Relaxed structures from a DFT study of these cases:
- a 2-atom Ni cluster on bare Si(100), with buckled dimers (p(2×2))
- a single Ni adatom on bare Si(100), with buckled dimers (p(2×2))
- a 3-atom Ni cluster on bare Si(100), with buckled dimers (p(2×2))
- a 4-atom Ni cluster on bare Si(100), with buckled dimers (p(2×2))
- a 5-atom Ni cluster on bare Si(100), with buckled dimers (p(2×2))
- a 6-atom Ni cluster on bare Si(100), with buckled dimers (p(2×2))

They can include metastable forms and reference structures, such as a clean host or a free molecule. Learned potentials proposed many of the starting structures, and made any amorphous part.

A slab (H16NiSi56), relaxed in r2SCAN+rVV10 with the first 32 atoms held:
73
Lattice="10.8715 0 0 0 10.8715 0 0 0 27.7" pbc="T T F"
H 0.814 0.798 2.007
H 6.227 0.815 2
H 1.92 1.904 2.007
H 7.338 1.927 2
H 3.515 3.532 2.007
H 8.969 3.509 2
H 4.622 4.638 2.007
H 10.08 4.621 2
H 6.25 6.233 2.007
H 0.791 6.251 2
H 7.356 7.34 2.007
H 1.903 7.362 2
H 3.533 8.945 2
H 8.951 8.968 2.007
H 4.644 10.056 2
H 10.057 10.074 2.007
Si 0 0 2.928
Si 5.436 0 2.928
Si 2.718 2.718 2.928
Si 8.154 2.718 2.928
Si 0 5.436 2.928
Si 5.436 5.436 2.928
Si 2.718 8.154 2.928
Si 8.154 8.154 2.928
Si 4.077 1.359 4.287
Si 9.513 1.359 4.287
Si 1.359 4.077 4.287
Si 6.795 4.077 4.287
Si 4.077 6.795 4.287
Si 9.513 6.795 4.287
Si 1.359 9.513 4.287
Si 6.795 9.513 4.287
Si 8.143 0.011 5.639
Si 10.831 2.757 5.639
Si 8.167 5.419 5.638
Si 2.701 5.452 5.648
Si 0.043 8.112 5.644
Si 5.397 8.194 5.639
Si 2.735 10.859 5.638
Si 5.472 2.682 5.658
Si 1.35 1.38 6.892
Si 4.088 4.066 6.914
Si 6.774 6.804 6.892
Si 9.53 9.496 6.901
Si 6.82 1.334 7.095
Si 9.504 4.099 7.091
Si 1.373 6.782 7.108
Si 4.055 9.522 7.091
Si 0.009 0.01 8.211
Si 2.699 2.732 8.233
Si 5.422 5.455 8.233
Si 8.144 8.145 8.211
Si 5.372 0.015 8.515
Si 8.139 2.782 8.515
Si 10.861 5.444 8.517
Si 2.71 8.165 8.517
Ni 7.436 0.718 9.376
Si 9.697 1.386 9.726
Si 6.768 9.329 9.726
Si 4.037 1.526 9.777
Si 1.343 3.936 9.774
Si 6.628 4.117 9.777
Si 4.218 6.811 9.774
Si 9.493 6.953 9.762
Si 1.201 9.533 9.762
Si 1.979 0.724 10.519
Si 3.409 4.745 10.495
Si 7.43 6.175 10.519
Si 8.846 10.18 10.455
Si 0.409 2.298 11.246
Si 4.981 3.173 11.222
Si 5.856 7.746 11.246
Si 10.41 8.616 11.215

A slab (H16NiSi56), relaxed in PBEsol with the first 32 atoms held:
73
Lattice="10.8715 0 0 0 10.8715 0 0 0 27.7" pbc="T T F"
H 0.814 0.798 2.007
H 6.227 0.815 2
H 1.92 1.904 2.007
H 7.338 1.927 2
H 3.515 3.532 2.007
H 8.969 3.509 2
H 4.622 4.638 2.007
H 10.08 4.621 2
H 6.25 6.233 2.007
H 0.791 6.251 2
H 7.356 7.34 2.007
H 1.903 7.362 2
H 3.533 8.945 2
H 8.951 8.968 2.007
H 4.644 10.056 2
H 10.057 10.074 2.007
Si 0 0 2.928
Si 5.436 0 2.928
Si 2.718 2.718 2.928
Si 8.154 2.718 2.928
Si 0 5.436 2.928
Si 5.436 5.436 2.928
Si 2.718 8.154 2.928
Si 8.154 8.154 2.928
Si 4.077 1.359 4.287
Si 9.513 1.359 4.287
Si 1.359 4.077 4.287
Si 6.795 4.077 4.287
Si 4.077 6.795 4.287
Si 9.513 6.795 4.287
Si 1.359 9.513 4.287
Si 6.795 9.513 4.287
Si 8.145 0.009 5.634
Si 10.828 2.759 5.636
Si 8.166 5.421 5.633
Si 2.703 5.451 5.644
Si 0.045 8.11 5.644
Si 5.395 8.197 5.636
Si 2.733 10.86 5.633
Si 5.473 2.681 5.657
Si 1.35 1.382 6.887
Si 4.088 4.066 6.913
Si 6.772 6.804 6.887
Si 9.529 9.496 6.9
Si 6.824 1.33 7.083
Si 9.501 4.103 7.081
Si 1.377 6.778 7.101
Si 4.051 9.525 7.081
Si 0.009 0.012 8.208
Si 2.698 2.731 8.23
Si 5.424 5.456 8.23
Si 8.142 8.144 8.208
Si 5.369 0.017 8.499
Si 8.137 2.786 8.5
Si 10.861 5.441 8.502
Si 2.713 8.165 8.503
Ni 7.446 0.709 9.341
Si 9.704 1.406 9.709
Si 9.507 6.959 9.746
Si 6.749 9.322 9.708
Si 1.195 9.518 9.747
Si 4.051 1.536 9.766
Si 1.328 3.924 9.762
Si 6.618 4.103 9.766
Si 4.23 6.827 9.762
Si 3.418 4.737 10.43
Si 8.871 10.155 10.366
Si 1.971 0.732 10.456
Si 7.422 6.183 10.456
Si 4.975 3.179 11.228
Si 10.41 8.615 11.22
Si 0.414 2.291 11.253
Si 5.864 7.741 11.253

A slab (H16NiSi56), relaxed in rev-vdW-DF2 with the first 32 atoms held:
73
Lattice="10.8715 0 0 0 10.8715 0 0 0 27.7" pbc="T T F"
H 0.814 0.798 2.007
H 6.227 0.815 2
H 1.92 1.904 2.007
H 7.338 1.927 2
H 3.515 3.532 2.007
H 8.969 3.509 2
H 4.622 4.638 2.007
H 10.08 4.621 2
H 6.25 6.233 2.007
H 0.791 6.251 2
H 7.356 7.34 2.007
H 1.903 7.362 2
H 3.533 8.945 2
H 8.951 8.968 2.007
H 4.644 10.056 2
H 10.057 10.074 2.007
Si 0 0 2.928
Si 5.436 0 2.928
Si 2.718 2.718 2.928
Si 8.154 2.718 2.928
Si 0 5.436 2.928
Si 5.436 5.436 2.928
Si 2.718 8.154 2.928
Si 8.154 8.154 2.928
Si 4.077 1.359 4.287
Si 9.513 1.359 4.287
Si 1.359 4.077 4.287
Si 6.795 4.077 4.287
Si 4.077 6.795 4.287
Si 9.513 6.795 4.287
Si 1.359 9.513 4.287
Si 6.795 9.513 4.287
Si 10.833 2.754 5.649
Si 8.166 5.42 5.647
Si 5.4 8.192 5.649
Si 2.734 10.86 5.647
Si 8.143 0.011 5.651
Si 5.469 2.685 5.668
Si 2.703 5.451 5.659
Si 0.04 8.114 5.657
Si 1.352 1.378 6.916
Si 4.087 4.067 6.94
Si 6.776 6.802 6.916
Si 9.528 9.498 6.929
Si 6.819 1.336 7.11
Si 9.506 4.101 7.102
Si 1.374 6.78 7.123
Si 4.053 9.52 7.102
Si 0.009 0.011 8.247
Si 8.143 8.145 8.247
Si 2.7 2.729 8.268
Si 5.426 5.454 8.268
Si 5.372 0.011 8.534
Si 8.143 2.783 8.534
Si 10.862 5.441 8.539
Si 2.713 8.163 8.539
Ni 7.447 0.707 9.435
Si 9.709 1.397 9.769
Si 4.05 1.524 9.815
Si 1.335 3.931 9.815
Si 6.63 4.104 9.816
Si 4.223 6.819 9.815
Si 9.501 6.95 9.8
Si 6.757 9.316 9.769
Si 1.204 9.524 9.8
Si 3.412 4.743 10.536
Si 8.856 10.17 10.516
Si 1.984 0.723 10.567
Si 7.431 6.17 10.567
Si 0.403 2.31 11.333
Si 4.995 3.159 11.3
Si 5.845 7.752 11.333
Si 10.434 8.592 11.296

A slab (H16NiSi56), relaxed in r2SCAN+rVV10 with the first 32 atoms held:
73
Lattice="10.8715 0 0 0 10.8715 0 0 0 27.7" pbc="T T F"
H 0.814 0.798 2.007
H 6.227 0.815 2
H 1.92 1.904 2.007
H 7.338 1.927 2
H 3.515 3.532 2.007
H 8.969 3.509 2
H 4.622 4.638 2.007
H 10.08 4.621 2
H 6.25 6.233 2.007
H 0.791 6.251 2
H 7.356 7.34 2.007
H 1.903 7.362 2
H 3.533 8.945 2
H 8.951 8.968 2.007
H 4.644 10.056 2
H 10.057 10.074 2.007
Si 0 0 2.928
Si 5.436 0 2.928
Si 2.718 2.718 2.928
Si 8.154 2.718 2.928
Si 0 5.436 2.928
Si 5.436 5.436 2.928
Si 2.718 8.154 2.928
Si 8.154 8.154 2.928
Si 4.077 1.359 4.287
Si 9.513 1.359 4.287
Si 1.359 4.077 4.287
Si 6.795 4.077 4.287
Si 4.077 6.795 4.287
Si 9.513 6.795 4.287
Si 1.359 9.513 4.287
Si 6.795 9.513 4.287
Si 8.114 0.033 5.643
Si 5.464 2.694 5.643
Si 10.841 2.748 5.64
Si 8.193 5.396 5.632
Si 2.685 5.476 5.643
Si 0.024 8.125 5.643
Si 2.749 10.841 5.644
Si 5.4 8.19 5.667
Si 1.358 1.36 6.888
Si 4.065 4.077 6.89
Si 6.809 6.781 6.871
Si 9.512 9.524 6.89
Si 6.78 1.366 7.103
Si 9.517 4.073 7.11
Si 1.353 6.809 7.103
Si 4.074 9.516 7.119
Si 0.002 0.013 8.208
Si 2.705 2.716 8.208
Si 5.354 5.413 8.286
Si 8.176 8.236 8.286
Si 5.425 0.014 8.518
Si 8.16 2.698 8.51
Si 0.02 5.43 8.51
Si 2.704 8.165 8.518
Ni 7.372 6.218 9.025
Si 3.929 1.4 9.734
Si 1.319 9.661 9.734
Si 9.51 1.194 9.751
Si 1.525 4.08 9.751
Si 4.041 6.678 9.81
Si 6.912 9.549 9.81
Si 6.846 4.129 9.899
Si 9.461 6.744 9.898
Si 0.689 2.029 10.464
Si 4.729 3.48 10.459
Si 10.11 8.861 10.459
Si 6.13 7.46 10.558
Si 2.255 0.464 11.163
Si 3.126 5.017 11.263
Si 8.573 10.464 11.262
Si 7.752 5.838 11.366

A slab (H16NiSi56), relaxed in PBEsol with the first 32 atoms held:
73
Lattice="10.8715 0 0 0 10.8715 0 0 0 27.7" pbc="T T F"
H 0.814 0.798 2.007
H 6.227 0.815 2
H 1.92 1.904 2.007
H 7.338 1.927 2
H 3.515 3.532 2.007
H 8.969 3.509 2
H 4.622 4.638 2.007
H 10.08 4.621 2
H 6.25 6.233 2.007
H 0.791 6.251 2
H 7.356 7.34 2.007
H 1.903 7.362 2
H 3.533 8.945 2
H 8.951 8.968 2.007
H 4.644 10.056 2
H 10.057 10.074 2.007
Si 0 0 2.928
Si 5.436 0 2.928
Si 2.718 2.718 2.928
Si 8.154 2.718 2.928
Si 0 5.436 2.928
Si 5.436 5.436 2.928
Si 2.718 8.154 2.928
Si 8.154 8.154 2.928
Si 4.077 1.359 4.287
Si 9.513 1.359 4.287
Si 1.359 4.077 4.287
Si 6.795 4.077 4.287
Si 4.077 6.795 4.287
Si 9.513 6.795 4.287
Si 1.359 9.513 4.287
Si 6.795 9.513 4.287
Si 8.111 0.036 5.639
Si 5.466 2.692 5.637
Si 10.837 2.753 5.637
Si 8.196 5.394 5.627
Si 2.683 5.479 5.639
Si 0.026 8.124 5.637
Si 2.749 10.841 5.641
Si 5.396 8.194 5.661
Si 1.355 1.363 6.882
Si 4.067 4.078 6.88
Si 6.808 6.782 6.858
Si 9.511 9.523 6.88
Si 6.779 1.367 7.096
Si 9.515 4.075 7.108
Si 1.351 6.811 7.096
Si 4.074 9.516 7.112
Si 10.87 0.015 8.199
Si 2.704 2.72 8.199
Si 5.356 5.413 8.278
Si 8.177 8.234 8.278
Si 5.427 0.013 8.504
Si 8.157 2.698 8.498
Si 0.02 5.433 8.498
Si 2.706 8.162 8.504
Ni 7.391 6.199 8.998
Si 9.491 1.183 9.737
Si 3.924 1.391 9.713
Si 1.535 4.099 9.737
Si 1.328 9.666 9.713
Si 4.032 6.671 9.798
Si 6.919 9.558 9.798
Si 6.859 4.127 9.901
Si 9.463 6.731 9.901
Si 0.693 2.026 10.388
Si 4.714 3.497 10.391
Si 10.093 8.876 10.391
Si 6.135 7.455 10.515
Si 2.247 0.472 11.148
Si 3.13 5.017 11.271
Si 8.573 10.46 11.271
Si 7.748 5.843 11.367

A slab (H16NiSi56), relaxed in rev-vdW-DF2 with the first 32 atoms held:
73
Lattice="10.8715 0 0 0 10.8715 0 0 0 27.7" pbc="T T F"
H 0.814 0.798 2.007
H 6.227 0.815 2
H 1.92 1.904 2.007
H 7.338 1.927 2
H 3.515 3.532 2.007
H 8.969 3.509 2
H 4.622 4.638 2.007
H 10.08 4.621 2
H 6.25 6.233 2.007
H 0.791 6.251 2
H 7.356 7.34 2.007
H 1.903 7.362 2
H 3.533 8.945 2
H 8.951 8.968 2.007
H 4.644 10.056 2
H 10.057 10.074 2.007
Si 0 0 2.928
Si 5.436 0 2.928
Si 2.718 2.718 2.928
Si 8.154 2.718 2.928
Si 0 5.436 2.928
Si 5.436 5.436 2.928
Si 2.718 8.154 2.928
Si 8.154 8.154 2.928
Si 4.077 1.359 4.287
Si 9.513 1.359 4.287
Si 1.359 4.077 4.287
Si 6.795 4.077 4.287
Si 4.077 6.795 4.287
Si 9.513 6.795 4.287
Si 1.359 9.513 4.287
Si 6.795 9.513 4.287
Si 8.19 5.4 5.642
Si 8.115 0.032 5.653
Si 5.465 2.693 5.651
Si 10.838 2.751 5.651
Si 2.686 5.475 5.653
Si 0.025 8.124 5.651
Si 5.398 8.192 5.676
Si 2.746 10.843 5.654
Si 1.355 1.363 6.91
Si 4.064 4.071 6.91
Si 6.806 6.783 6.895
Si 9.518 9.526 6.91
Si 6.78 1.365 7.118
Si 9.513 4.077 7.127
Si 1.354 6.81 7.118
Si 4.072 9.517 7.134
Si 0.003 0.014 8.241
Si 2.704 2.715 8.241
Si 5.349 5.415 8.31
Si 8.175 8.241 8.31
Si 5.423 0.015 8.541
Si 8.158 2.698 8.53
Si 0.02 5.432 8.53
Si 2.703 8.166 8.541
Ni 7.377 6.213 9.072
Si 9.499 1.193 9.787
Si 3.923 1.389 9.773
Si 1.525 4.09 9.787
Si 4.034 6.678 9.846
Si 6.911 9.556 9.846
Si 1.329 9.667 9.773
Si 6.849 4.117 9.943
Si 9.473 6.741 9.943
Si 0.691 2.028 10.503
Si 4.719 3.478 10.505
Si 10.113 8.871 10.505
Si 6.123 7.467 10.616
Si 2.267 0.452 11.247
Si 3.11 5.032 11.338
Si 8.557 10.48 11.338
Si 7.763 5.827 11.442

A slab (H16Ni2Si56), relaxed in r2SCAN+rVV10 with the first 32 atoms held:
74
Lattice="10.8715 0 0 0 10.8715 0 0 0 27.7" pbc="T T F"
H 0.814 0.798 2.007
H 6.227 0.815 2
H 1.92 1.904 2.007
H 7.338 1.927 2
H 3.515 3.532 2.007
H 8.969 3.509 2
H 4.622 4.638 2.007
H 10.08 4.621 2
H 6.25 6.233 2.007
H 0.791 6.251 2
H 7.356 7.34 2.007
H 1.903 7.362 2
H 3.533 8.945 2
H 8.951 8.968 2.007
H 4.644 10.056 2
H 10.057 10.074 2.007
Si 0 0 2.928
Si 5.436 0 2.928
Si 2.718 2.718 2.928
Si 8.154 2.718 2.928
Si 0 5.436 2.928
Si 5.436 5.436 2.928
Si 2.718 8.154 2.928
Si 8.154 8.154 2.928
Si 4.077 1.359 4.287
Si 9.513 1.359 4.287
Si 1.359 4.077 4.287
Si 6.795 4.077 4.287
Si 4.077 6.795 4.287
Si 9.513 6.795 4.287
Si 1.359 9.513 4.287
Si 6.795 9.513 4.287
Si 2.721 0.001 5.635
Si 5.484 2.665 5.642
Si 2.709 5.443 5.647
Si 8.18 5.423 5.647
Si 5.398 8.186 5.642
Si 8.142 0.012 5.659
Si 10.829 2.762 5.65
Si 0.028 8.12 5.66
Si 1.33 1.372 6.908
Si 4.087 4.032 6.891
Si 6.788 6.806 6.9
Si 9.517 9.492 6.934
Si 6.815 1.345 7.113
Si 9.501 4.095 7.115
Si 1.372 6.763 7.097
Si 4.068 9.553 7.059
Si 2.702 2.709 8.226
Si 5.475 5.374 8.188
Si 10.854 0.013 8.255
Si 8.121 8.158 8.267
Si 8.148 2.731 8.536
Si 2.681 8.239 8.457
Si 5.427 10.869 8.51
Si 10.862 5.444 8.552
Ni 2.097 6.189 9.544
Si 4.341 6.917 9.502
Si 4.064 1.496 9.75
Si 9.673 1.406 9.793
Si 1.405 3.917 9.765
Si 6.63 4.077 9.801
Si 9.493 6.951 9.789
Si 6.799 9.412 9.804
Si 1.201 9.542 9.787
Si 2 0.732 10.513
Si 8.873 10.223 10.496
Si 7.456 6.126 10.553
Si 3.39 4.78 10.771
Si 4.983 3.109 11.234
Si 5.874 7.714 11.207
Si 10.419 8.613 11.245
Si 0.449 2.324 11.263
Ni 3.853 6.734 11.58

A slab (H16Ni2Si56), relaxed in r2SCAN+rVV10 with the first 32 atoms held:
74
Lattice="10.8715 0 0 0 10.8715 0 0 0 27.7" pbc="T T F"
H 0.814 0.798 2.007
H 6.227 0.815 2
H 1.92 1.904 2.007
H 7.338 1.927 2
H 3.515 3.532 2.007
H 8.969 3.509 2
H 4.622 4.638 2.007
H 10.08 4.621 2
H 6.25 6.233 2.007
H 0.791 6.251 2
H 7.356 7.34 2.007
H 1.903 7.362 2
H 3.533 8.945 2
H 8.951 8.968 2.007
H 4.644 10.056 2
H 10.057 10.074 2.007
Si 0 0 2.928
Si 5.436 0 2.928
Si 2.718 2.718 2.928
Si 8.154 2.718 2.928
Si 0 5.436 2.928
Si 5.436 5.436 2.928
Si 2.718 8.154 2.928
Si 8.154 8.154 2.928
Si 4.077 1.359 4.287
Si 9.513 1.359 4.287
Si 1.359 4.077 4.287
Si 6.795 4.077 4.287
Si 4.077 6.795 4.287
Si 9.513 6.795 4.287
Si 1.359 9.513 4.287
Si 6.795 9.513 4.287
Si 5.471 2.683 5.64
Si 10.826 2.756 5.633
Si 2.705 5.463 5.65
Si 5.401 8.179 5.631
Si 2.732 10.86 5.645
Si 8.146 0.009 5.674
Si 8.157 5.43 5.653
Si 0.043 8.114 5.656
Si 1.326 1.37 6.891
Si 4.103 4.084 6.9
Si 6.779 6.825 6.921
Si 9.543 9.494 6.937
Si 6.791 1.351 7.102
Si 9.498 4.09 7.083
Si 1.388 6.79 7.118
Si 4.054 9.491 7.067
Si 2.701 2.737 8.177
Si 5.455 5.433 8.256
Si 8.171 8.137 8.271
Si 0.084 10.812 8.258
Si 8.21 2.714 8.518
Si 10.854 5.443 8.503
Si 2.729 8.162 8.548
Si 5.434 10.774 8.478
Ni 6.145 1.956 9.347
Si 3.916 1.355 9.571
Si 9.623 1.272 9.748
Si 1.418 4.011 9.743
Si 6.75 4.141 9.777
Si 4.252 6.807 9.787
Si 9.559 6.948 9.794
Si 6.787 9.332 9.807
Si 1.298 9.567 9.846
Si 3.502 4.727 10.473
Si 8.88 10.078 10.522
Si 0.819 1.917 10.607
Si 7.531 6.159 10.559
Si 2.356 0.337 11.237
Si 5.067 3.174 11.171
Si 10.506 8.573 11.235
Si 5.897 7.688 11.28
Ni 4.338 1.188 11.651

A slab (H16Ni2Si56), relaxed in r2SCAN+rVV10 with the first 32 atoms held:
74
Lattice="10.8715 0 0 0 10.8715 0 0 0 27.7" pbc="T T F"
H 0.814 0.798 2.007
H 6.227 0.815 2
H 1.92 1.904 2.007
H 7.338 1.927 2
H 3.515 3.532 2.007
H 8.969 3.509 2
H 4.622 4.638 2.007
H 10.08 4.621 2
H 6.25 6.233 2.007
H 0.791 6.251 2
H 7.356 7.34 2.007
H 1.903 7.362 2
H 3.533 8.945 2
H 8.951 8.968 2.007
H 4.644 10.056 2
H 10.057 10.074 2.007
Si 0 0 2.928
Si 5.436 0 2.928
Si 2.718 2.718 2.928
Si 8.154 2.718 2.928
Si 0 5.436 2.928
Si 5.436 5.436 2.928
Si 2.718 8.154 2.928
Si 8.154 8.154 2.928
Si 4.077 1.359 4.287
Si 9.513 1.359 4.287
Si 1.359 4.077 4.287
Si 6.795 4.077 4.287
Si 4.077 6.795 4.287
Si 9.513 6.795 4.287
Si 1.359 9.513 4.287
Si 6.795 9.513 4.287
Si 8.122 0.023 5.638
Si 5.471 2.688 5.64
Si 10.844 2.746 5.645
Si 2.695 5.468 5.638
Si 0.03 8.119 5.64
Si 5.405 8.185 5.645
Si 2.748 10.842 5.632
Si 8.195 5.396 5.669
Si 1.367 1.353 6.888
Si 4.08 4.078 6.885
Si 6.793 6.798 6.884
Si 9.513 9.51 6.886
Si 6.807 1.359 7.094
Si 9.523 4.067 7.124
Si 1.359 6.782 7.093
Si 4.069 9.52 7.097
Si 2.729 2.711 8.192
Si 0.009 10.862 8.191
Si 5.43 5.336 8.295
Si 8.255 8.162 8.299
Si 5.495 -0.001 8.522
Si 8.171 2.69 8.522
Si 0.029 5.418 8.522
Si 2.719 8.095 8.521
Ni 6.238 7.353 9.036
Ni 3.406 10.184 9.322
Si 9.668 1.296 9.729
Si 4.1 1.549 9.727
Si 1.42 3.92 9.731
Si 1.169 9.489 9.726
Si 6.692 4.023 9.825
Si 9.569 6.897 9.827
Si 4.148 6.803 9.916
Si 6.783 9.441 9.92
Si 2.022 0.696 10.454
Si 3.503 4.686 10.491
Si 8.901 10.085 10.489
Si 7.474 6.116 10.561
Si 0.459 2.256 11.168
Si 5.042 3.084 11.288
Si 10.506 8.549 11.289
Si 5.848 7.739 11.374

A slab (H16Ni2Si56), relaxed in r2SCAN+rVV10 with the first 32 atoms held:
74
Lattice="10.8715 0 0 0 10.8715 0 0 0 27.7" pbc="T T F"
H 0.814 0.798 2.007
H 6.227 0.815 2
H 1.92 1.904 2.007
H 7.338 1.927 2
H 3.515 3.532 2.007
H 8.969 3.509 2
H 4.622 4.638 2.007
H 10.08 4.621 2
H 6.25 6.233 2.007
H 0.791 6.251 2
H 7.356 7.34 2.007
H 1.903 7.362 2
H 3.533 8.945 2
H 8.951 8.968 2.007
H 4.644 10.056 2
H 10.057 10.074 2.007
Si 0 0 2.928
Si 5.436 0 2.928
Si 2.718 2.718 2.928
Si 8.154 2.718 2.928
Si 0 5.436 2.928
Si 5.436 5.436 2.928
Si 2.718 8.154 2.928
Si 8.154 8.154 2.928
Si 4.077 1.359 4.287
Si 9.513 1.359 4.287
Si 1.359 4.077 4.287
Si 6.795 4.077 4.287
Si 4.077 6.795 4.287
Si 9.513 6.795 4.287
Si 1.359 9.513 4.287
Si 6.795 9.513 4.287
Si 5.481 2.684 5.645
Si 10.831 2.758 5.644
Si 2.716 5.439 5.632
Si 8.168 5.425 5.649
Si 5.402 8.174 5.643
Si 2.726 10.857 5.635
Si 8.138 0.015 5.652
Si 0.023 8.133 5.656
Si 1.329 1.36 6.899
Si 4.096 4.059 6.918
Si 6.767 6.791 6.928
Si 9.511 9.503 6.94
Si 6.819 1.357 7.102
Si 9.506 4.102 7.099
Si 1.38 6.775 7.056
Si 4.07 9.527 7.064
Si 2.72 2.685 8.198
Si 10.839 0.034 8.262
Si 5.421 5.43 8.278
Si 8.124 8.144 8.251
Si 5.424 0.007 8.483
Si 8.144 2.751 8.534
Si 10.858 5.446 8.534
Si 2.664 8.257 8.501
Ni 2.237 6.016 9.111
Si 4.051 1.476 9.735
Si 1.446 3.93 9.696
Si 4.275 6.948 9.675
Si 6.869 9.48 9.742
Si 9.716 1.484 9.812
Si 6.595 4.043 9.83
Si 9.491 6.933 9.763
Si 1.171 9.556 9.795
Si 1.994 0.733 10.5
Si 7.481 6.073 10.508
Si 8.948 10.27 10.478
Si 3.385 4.887 10.857
Si 6.007 7.762 11.151
Si 10.404 8.601 11.231
Si 0.515 2.385 11.286
Si 4.938 3.09 11.257
Ni 4.234 6.624 11.835

A slab (H16Ni2Si56), relaxed in r2SCAN+rVV10 with the first 32 atoms held:
74
Lattice="10.8715 0 0 0 10.8715 0 0 0 27.7" pbc="T T F"
H 0.814 0.798 2.007
H 6.227 0.815 2
H 1.92 1.904 2.007
H 7.338 1.927 2
H 3.515 3.532 2.007
H 8.969 3.509 2
H 4.622 4.638 2.007
H 10.08 4.621 2
H 6.25 6.233 2.007
H 0.791 6.251 2
H 7.356 7.34 2.007
H 1.903 7.362 2
H 3.533 8.945 2
H 8.951 8.968 2.007
H 4.644 10.056 2
H 10.057 10.074 2.007
Si 0 0 2.928
Si 5.436 0 2.928
Si 2.718 2.718 2.928
Si 8.154 2.718 2.928
Si 0 5.436 2.928
Si 5.436 5.436 2.928
Si 2.718 8.154 2.928
Si 8.154 8.154 2.928
Si 4.077 1.359 4.287
Si 9.513 1.359 4.287
Si 1.359 4.077 4.287
Si 6.795 4.077 4.287
Si 4.077 6.795 4.287
Si 9.513 6.795 4.287
Si 1.359 9.513 4.287
Si 6.795 9.513 4.287
Si 5.468 2.684 5.637
Si 10.829 2.754 5.633
Si 8.155 5.432 5.649
Si 2.703 5.463 5.64
Si 5.399 8.184 5.63
Si 2.733 10.859 5.638
Si 8.149 0.007 5.667
Si 0.041 8.114 5.651
Si 1.328 1.363 6.894
Si 4.096 4.084 6.894
Si 6.777 6.828 6.922
Si 9.537 9.487 6.937
Si 6.798 1.352 7.093
Si 9.499 4.094 7.079
Si 1.385 6.788 7.111
Si 4.054 9.498 7.069
Si 2.694 2.74 8.176
Si 5.441 5.435 8.24
Si 8.169 8.136 8.27
Si 0.08 10.809 8.253
Si 8.216 2.709 8.5
Si 10.853 5.445 8.498
Si 2.725 8.161 8.537
Si 5.451 10.776 8.468
Ni 6.157 1.952 9.351
Si 3.93 1.374 9.562
Si 9.619 1.257 9.733
Si 1.411 4.005 9.741
Si 6.743 4.154 9.743
Si 4.246 6.805 9.776
Si 9.563 6.955 9.804
Si 6.787 9.331 9.81
Si 1.291 9.563 9.841
Si 3.5 4.729 10.448
Si 7.525 6.173 10.537
Si 8.881 10.06 10.51
Si 0.816 1.907 10.578
Si 5.07 3.19 11.132
Si 2.37 0.34 11.177
Si 10.512 8.571 11.24
Si 5.889 7.684 11.261
Ni 4.34 1.209 11.648

A slab (H16Ni2Si56), relaxed in r2SCAN+rVV10 with the first 32 atoms held:
74
Lattice="10.8715 0 0 0 10.8715 0 0 0 27.7" pbc="T T F"
H 0.814 0.798 2.007
H 6.227 0.815 2
H 1.92 1.904 2.007
H 7.338 1.927 2
H 3.515 3.532 2.007
H 8.969 3.509 2
H 4.622 4.638 2.007
H 10.08 4.621 2
H 6.25 6.233 2.007
H 0.791 6.251 2
H 7.356 7.34 2.007
H 1.903 7.362 2
H 3.533 8.945 2
H 8.951 8.968 2.007
H 4.644 10.056 2
H 10.057 10.074 2.007
Si 0 0 2.928
Si 5.436 0 2.928
Si 2.718 2.718 2.928
Si 8.154 2.718 2.928
Si 0 5.436 2.928
Si 5.436 5.436 2.928
Si 2.718 8.154 2.928
Si 8.154 8.154 2.928
Si 4.077 1.359 4.287
Si 9.513 1.359 4.287
Si 1.359 4.077 4.287
Si 6.795 4.077 4.287
Si 4.077 6.795 4.287
Si 9.513 6.795 4.287
Si 1.359 9.513 4.287
Si 6.795 9.513 4.287
Si 8.135 0.02 5.646
Si 5.482 2.672 5.641
Si 10.832 2.765 5.636
Si 2.707 5.447 5.643
Si 8.174 5.426 5.648
Si 0.021 8.134 5.643
Si 5.389 8.193 5.636
Si 2.728 10.851 5.647
Si 1.337 1.38 6.891
Si 4.102 4.052 6.91
Si 6.77 6.815 6.893
Si 9.517 9.509 6.918
Si 6.809 1.346 7.111
Si 9.514 4.101 7.099
Si 1.357 6.798 7.069
Si 4.053 9.511 7.098
Si 10.838 0.05 8.224
Si 2.728 2.688 8.229
Si 5.462 5.426 8.234
Si 8.104 8.186 8.222
Si 8.156 2.741 8.511
Si 5.415 10.87 8.508
Si 10.856 5.415 8.556
Si 2.739 8.174 8.559
Ni 2.322 5.842 8.979
Ni 0.678 7.473 9.561
Si 9.396 6.94 9.746
Si 1.21 9.627 9.75
Si 9.647 1.393 9.776
Si 4.087 1.503 9.784
Si 1.392 3.864 9.788
Si 6.646 4.065 9.789
Si 4.294 6.774 9.797
Si 6.771 9.387 9.77
Si 8.857 10.178 10.428
Si 2.037 0.734 10.576
Si 3.478 4.688 10.593
Si 7.418 6.116 10.577
Si 10.401 8.62 11.235
Si 0.422 2.286 11.271
Si 5.062 3.086 11.273
Si 5.879 7.743 11.27
